First-principles data

With r2SCAN+rVV10, we obtain for the band of the antisymmetric Si-H stretch of SiH3 bonded to Si (2 modes per cell) at the reacting site after the step SiH4(g) → SiH3* + H* (at two neighbouring top atoms (bare Si and bare Si)) on otherwise H-terminated Si(111) (1.2 nm² supercell) (remark: not checked against measurements; the product may have lower forms) an infrared intensity (per cell, field normal to the surface) of 0.1 km/mol.
With r2SCAN on r2SCAN+rVV10 geometries, we obtain for a surface Al atom (bonded to 5 O, and to F of the adsorbate; 1.6 Å below the adsorbate-free surface's top heavy atom) beside reacted HF (split into F (on Al) and H (on O)) on hydroxylated α-Al2O3(1-102), with 4.1 terminal OH and 4.1 bridging OH per nm² (coverage 0.82 per nm²) (remark: other products may be lower) a Bader charge of Al (ground state) of 2.52 e and a Bader charge of Al (with the core hole, counting its charge) of 2.99 e.
With DFT-PBEsol, we obtain for O diffusion along the coincidence-site-lattice interface between Cu(111) and β-Si3N4(0001) (coincidence-site match of 9:1 surface cells, θ = 0°, Si3N4 strain -0.3%, -0.3%) (remark: the same calculation in r2SCAN missed its lab check; an idealized interface) a segregation energy from its most stable site in bulk Cu (negative if bound) of -2.68 eV.
Calculations on one HF molecule on an unsupported monolayer of h-BN perforated by an N-centred four-atom vacancy cluster with 6 singly H-capped rim atoms with r2SCAN+rVV10 (remark: r2SCAN+rVV10 missed its lab check on the few such cases measured) yield an energy relative to the free gas (at the transition state for passing through) of 0.034 eV, an adsorption energy (in its physisorption well, negative if bound) of -0.400 eV and a barrier to pass through the sheet from its physisorption well of 0.44 eV.
With r2SCAN with HSE06 band edges, we obtain for Au at an interstitial site in ordered In0.125Al0.875N (Cm) (ordered alloy, Au chemical potential of -0.94 eV with respect to elemental gold) (remark: a lower state may be missing; not checked against measurements) a formation energy with Fermi level at valence band top (charge +1) of 4.84 eV, a formation energy with Fermi level at valence band top (charge -1) of 13.05 eV, a formation energy with Fermi level at valence band top (charge -2) of 17.92 eV and a formation energy with Fermi level in mid gap of 7.10 eV.
With harmonic transition-state theory on r2SCAN+rVV10//rev-vdW-DF2, we obtain for Ir(CH2CHCH2)(CO)3* + O* → Ir(CH2CHCH)(CO)3* + OH* on Ir(211) predosed to 7.7 O per nm² (1.82 nm² surface supercell) (remark: the same calculation in rev-vdW-DF2 missed its lab check on clean surfaces' barriers; an adsorbed state may be short-lived; it may split as it lands; only an estimate, as no saddle converged; may be too fast, as any rise to the separated fragments isn't counted) a log10 of the forward rate constant in s⁻¹ (200 °C, per site at unit coverages) of 4.1, a log10 of the forward rate constant in s⁻¹ (300 °C, per site at unit coverages) of 5.7 and a log10 of the forward rate constant in s⁻¹ (400 °C, per site at unit coverages) of 6.8.
Calculations on a substitutional Fe impurity at the Ni site in Ni2Al3 (P-3m1) with PBEsol on r2SCAN geometries (remark: not checked against measurements) yield a solution energy (against bulk Fe and bulk Ni) of 1.10 eV.
Calculations on Mo at the coincidence interface of Ir(111) with O-terminated α-quartz SiO2(0001) (one solute atom per 0.83 nm², matched at 13:4 surface cells, rotated by 13.9°, SiO2 strained by -0.4% and -0.4%) with DFT-r2SCAN (remark: not checked against measurements; an idealized interface, with no sites tried inside the SiO2; the partner has distorted) yield a segregation energy from a substitutional site in bulk Ir (negative if bound) (most stable site) of -1.23 eV.
Calculations on an In atom (bonded to 5 O at 2.06 to 2.47 Å) in amorphous In-Ga-O with In:Ga = 2:1 (quenched sample no. 3, free of defects) with r2SCAN with semicore states (remark: such values missed their lab check, which had only other elements; a learned potential made the glass) yield a quadrupole coupling C_Q of ¹¹⁵In of 372 MHz.
With RPBE, we obtain for Al diffusion along the Ir(111)/Ti-terminated TiN(111) coincidence interface (coincidence-site match of 16:13 surface cells, θ = 13.9°, TiN strain 0.8%, 0.8%) (remark: the same calculation in r2SCAN missed its lab check; an idealized interface) an energy of the substitutional Al above the most stable state of Al there of 0.00 eV.
Calculations on a near-interface interstitial H atom in the Al2O3-on-In0.5Ga0.5As(110) stack (8.0 Å into the In0.5Ga0.5As from interface 2, the lower (110) face of In0.5Ga0.5As against Al2O3, bonded to 1 As at charge +1, bonded to 1 Ga at charge -1, Fermi level at the VBM of In0.5Ga0.5As, against H2 molecules) with DFT-HSE06 (remark: one site in one model; not checked against measurements) yield a formation energy (charge 0) of 1.74 eV.
With DFT-r2SCAN, we obtain for a substitutional Ta impurity at the Al site in ordered Ga0.25Al0.75P (P-43m) (ordered alloy) a distance from the Ta atom to its nearest neighbour, P (charge +1) of 2.43 Å, a displacement of the Ta atom from the lattice site (charge +1) of 0.01 Å, a distance from the Ta atom to its nearest neighbour, P (charge 0) of 2.45 Å and a displacement of the Ta atom from the lattice site (charge 0) of 0.01 Å.
With PBEsol on rescaled r2SCAN geometries, we obtain for the Al_Ru-B_i pair in Ru (P63/mmc) (2.10 Å pair in a 96-site cell, 2 host atoms common to both first shells, B–Ru coordination number 5) (remark: not checked against measurements; the interaction reaches far, so further shells and periodic images may matter; may not be converged with the k-mesh) a binding energy (positive if they attract) of -0.047 eV.
Calculations on hydrolytic cleavage of the Si-O linkage of Si(C6H5)(OH)2-OSiH3 by H3O⁺(aq) (cluster model, low-k film or silane monolayer) (3 extra explicit H2O, [etchant] = 1 M, associative pathway) with PBE0-D3(BJ)/SMD//B3LYP-D4 (remark: this method missed its lab check; probably too high, as the hydronium must stay beside the bond) yield a Gibbs energy barrier at 25 °C (largest rise from the reactants or any minimum reached first) of 80.4 kJ/mol and a log10 of the Eyring rate per bond in s⁻¹ (25 °C, 1 mol/L of etchant) of -1.3.
Calculations on the reaction MoI4* + Al* → MoI3* + AlI* on Mo(110) precovered with 14.3 Al per nm² (1.12 nm² cell) with optB88-vdW//rev-vdW-DF2 (remark: the same calculation in rev-vdW-DF2 missed its lab check on clean surfaces' barriers) yield an activation barrier from the separately adsorbed reactants of 0.55 eV.
Calculations on O_i defect in amorphous Ga-Zn oxide, cation ratio Ga:Zn = 5:1 (site mean) with DD-PBE0 (remark: a learned potential made the glass; not checked against measurements; it may sooner change its charge at most sites; a lower hop is often missed) yield a lowest single-hop barrier (charge 0, the O-O bond passes to another pair of O) of 1.53 eV.